{"compound": "m-HfO₂(1̄11) surface, modified from bare by replacing O with 2 Cl (3.1 nm⁻²)", "system": "recoil ejection of Hf from the surface, kick along the outward normal to the Hf atom, which has 5 Hf-O and 1 Hf-Cl bonds to the surface and lies 2.63 Å below the highest atom, 1.31 nm² cell at 0 K", "method": "HSE06 on r2SCAN geometries", "remark": "not checked against measurements", "unrelaxed removal energy of neutral Hf (all atoms fixed) [eV]": 23.78}
{"compound": "α-cristobalite SiO₂(101) with 4.9 × 10¹⁴ F atoms/cm²", "system": "recoil ejection of F from the surface, kick 50° from the outward normal at a random open azimuth to the F atom, which has 1 F-Si bond to the surface and is outermost, 1.63 nm² cell at 0 K", "method": "HSE06 on r2SCAN geometries", "remark": "not checked against measurements", "unrelaxed removal energy of neutral F (all atoms fixed) [eV]": 6.93}
{"compound": "GaN(0001) surface with Cl at three-quarter coverage with respect to the top Ga layer", "system": "recoil ejection of Cl from the surface, kick along the outward normal to the Cl atom, which has 1 Cl-Ga bond to the surface and is outermost, 1.05 nm² cell at 0 K", "method": "PBEsol on r2SCAN geometries", "remark": "not checked against measurements", "unrelaxed removal energy of neutral Cl (all atoms fixed) [eV]": 4.36}
{"compound": "Si–H- and NH-bearing β-Si₃N₄(0001) (6.0 and 6.0 per nm² respectively)", "system": "recoil ejection of H from the surface, kick along the outward normal to the H atom, which has 1 H-N bond to the surface and lies 0.37 Å below the highest atom, 1.50 nm² cell at 0 K", "method": "HSE06 on r2SCAN geometries", "remark": "not checked against measurements", "unrelaxed removal energy of neutral H (all atoms fixed) [eV]": 4.92}
{"compound": "Si(111), with one H on each top Si atom, then modified (H replaced by I: 5.2 per nm²)", "system": "recoil ejection of I from the surface, kick along the outward normal to the I atom, which has 1 I-Si bond to the surface and is outermost, 1.15 nm² cell at 0 K", "method": "PBEsol on r2SCAN geometries", "remark": "the same calculation in r2SCAN missed its lab check on differences between elements' cohesive energies", "unrelaxed removal energy of neutral I (all atoms fixed) [eV]": 3.07}
{"compound": "hydroxylated α-Al₂O₃(0001) with 15.3 bridging OH per nm²", "system": "recoil ejection of Al from the surface, kick along the outward normal to the Al atom, which has 6 Al-O bonds to the surface and lies 1.76 Å below the highest atom, 1.37 nm² cell at 0 K", "method": "RPBE on r2SCAN geometries", "remark": "not checked against measurements", "unrelaxed removal energy of neutral Al (all atoms fixed) [eV]": 15.16}
{"compound": "surface obtained by adding 1.4 N atoms per nm² to bare Cu(110)", "system": "recoil ejection of N from the surface, kick along the outward normal to the N atom, which has 5 N-Cu bonds to the surface and is outermost, 0.72 nm² cell at 0 K", "method": "r2SCAN", "remark": "this method missed its lab check on differences between elements' cohesive energies", "unrelaxed removal energy of neutral N (all atoms fixed) [eV]": 4.53}
{"compound": "initially bare Mo(100), then modified (added F: 5.1 per nm²)", "system": "recoil ejection of F from the surface, kick along the outward normal to the F atom, which has 2 F-Mo bonds to the surface and is outermost, 0.79 nm² cell at 0 K", "method": "RPBE on r2SCAN geometries", "remark": "the same calculation in r2SCAN missed its lab check on differences between elements' cohesive energies", "unrelaxed removal energy of neutral F (all atoms fixed) [eV]": 5.24}
{"compound": "initially bare amorphous InGaZnO4, then modified (added HF: 1.7 per nm²)", "system": "recoil ejection of F from the surface, kick along the outward normal to the F atom, which has 1 F-Ga bond to the surface and lies 0.36 Å below the highest atom, 1.16 nm² cell at 0 K", "method": "RPBE on r2SCAN geometries", "remark": "not checked against measurements; a learned potential made the glass", "unrelaxed removal energy of neutral F (all atoms fixed) [eV]": 5.34}
{"compound": "Si₀.₅Ge₀.₅(100)-(2×1) with one H on each dimer atom, then H replaced by Cl at 3.3 per nm²", "system": "recoil ejection of Cl from the surface, kick along the outward normal to the Cl atom, which has 1 Cl-Si bond to the surface and is outermost, 1.22 nm² cell at 0 K", "method": "HSE06 on r2SCAN geometries", "remark": "not checked against measurements", "unrelaxed removal energy of neutral Cl (all atoms fixed) [eV]": 4.16}
{"compound": "clean Ge(100)-p(2×2) buckled-dimer surface after addition of 1.6 HCl per nm²", "system": "recoil ejection of Cl from the surface, kick along the outward normal to the Cl atom, which has 1 Cl-Ge bond to the surface and is outermost, 1.28 nm² cell at 0 K", "method": "r2SCAN+rVV10 on r2SCAN geometries", "remark": "the same calculation in r2SCAN missed its lab check on differences between elements' cohesive energies", "unrelaxed removal energy of neutral Cl (all atoms fixed) [eV]": 3.72}
{"compound": "bare C54-TiSi2(001)", "system": "recoil ejection of Ti from the surface, kick along the outward normal to the Ti atom, which has 2 Ti-Ti and 8 Ti-Si bonds to the surface and lies 0.07 Å below the highest atom, 1.57 nm² cell at 0 K", "method": "r2SCAN", "remark": "not checked against measurements; the free atom's calculated spin isn't the real one's", "unrelaxed removal energy of neutral Ti (all atoms fixed) [eV]": 6.58}
{"compound": "unterminated rutile GeO₂(110)", "system": "recoil ejection of Ge from the surface, kick along the outward normal to the Ge atom, which has 5 Ge-O bonds to the surface and lies 1.48 Å below the highest atom, 1.07 nm² cell at 0 K", "method": "PBEsol on r2SCAN geometries", "remark": "not checked against measurements", "unrelaxed removal energy of neutral Ge (all atoms fixed) [eV]": 14.64}
{"compound": "diamond(100)-(2×1), with one H on each dimer atom", "system": "recoil ejection of H from the surface, kick along the outward normal to the H atom, which has 1 H-C bond to the surface and is outermost, 1.01 nm² cell at 0 K", "method": "r2SCAN+rVV10 on r2SCAN geometries", "remark": "the same calculation in r2SCAN missed its lab check on differences between elements' cohesive energies", "unrelaxed removal energy of neutral H (all atoms fixed) [eV]": 4.65}
{"compound": "4H-SiC(0001) with each top-layer Si atom saturated by one H", "system": "recoil ejection of C from the surface, kick 25° from the outward normal at a random open azimuth to the C atom, which has 4 C-Si bonds to the surface and lies 2.10 Å below the highest atom, 0.98 nm² cell at 0 K", "method": "r2SCAN", "remark": "not checked against measurements", "unrelaxed removal energy of neutral C (all atoms fixed) [eV]": 13.23}
{"compound": "bare TiN(100) modified by 2:1 O-for-N replacement (8.4/nm²)", "system": "recoil ejection of Ti from the surface, kick along the outward normal to the Ti atom, which has 4 Ti-O bonds to the surface and lies 0.61 Å below the highest atom, 0.71 nm² cell at 0 K", "method": "PBEsol on r2SCAN geometries", "remark": "not checked against measurements; the free atom's calculated spin isn't the real one's", "unrelaxed removal energy of neutral Ti (all atoms fixed) [eV]": 15.81}
{"compound": "initially bare Al(100), then modified (added F: 9.4 per nm²)", "system": "recoil ejection of F from the surface, kick along the outward normal to the F atom, which has 1 F-Al bond to the surface and is outermost, 1.27 nm² cell at 0 K", "method": "PBEsol on r2SCAN geometries", "remark": "the same calculation in r2SCAN missed its lab check on differences between elements' cohesive energies", "unrelaxed removal energy of neutral F (all atoms fixed) [eV]": 7.35}
{"compound": "bare AlN(10-10)", "system": "recoil ejection of Al from the surface, kick along the outward normal to the Al atom, which has 4 Al-N bonds to the surface and lies 0.76 Å below the highest atom, 0.93 nm² cell at 0 K", "method": "HSE06 on r2SCAN geometries", "remark": "not checked against measurements", "unrelaxed removal energy of neutral Al (all atoms fixed) [eV]": 13.95}
{"compound": "clean MgO(100) surface", "system": "recoil ejection of Mg from the surface, kick 25° from the outward normal at a random open azimuth to the Mg atom, which has 5 Mg-O bonds to the surface and lies 0.04 Å below the highest atom, 1.41 nm² cell at 0 K", "method": "r2SCAN+rVV10 on r2SCAN geometries", "remark": "not checked against measurements", "unrelaxed removal energy of neutral Mg (all atoms fixed) [eV]": 11.31}
{"compound": "free monolayer of h-BN", "system": "recoil ejection of B from the surface, kick 25° from the outward normal at a random open azimuth to the B atom, which has 3 B-N bonds to the surface and is outermost, 4.06 nm² cell at 0 K", "method": "HSE06 on r2SCAN geometries", "remark": "not checked against measurements", "unrelaxed removal energy of neutral B (all atoms fixed) [eV]": 17.37}
{"compound": "a-Si₂N₂O (NH₂: 1.7 nm⁻², OH: 3.4 nm⁻², NH: 3.4 nm⁻²)", "system": "recoil ejection of H from the surface, kick along the outward normal to the H atom, which has 1 H-O bond to the surface and lies 1.06 Å below the highest atom, 1.18 nm² cell at 0 K", "method": "HSE06 on r2SCAN geometries", "remark": "not checked against measurements; a learned potential made the glass", "unrelaxed removal energy of neutral H (all atoms fixed) [eV]": 5.46}